Simulation summary

rhodium bismuth arsenide (Rh6BiAs4) [P-6m2] was studied in r²SCAN, where its computed band gap Eg equals 0.00 eV.

TiK2OF4 [P4mm] was studied in HSE06, where its computed direct band gap equals 5.91 eV and its mass per unit volume equals 2.60 g/cm^3.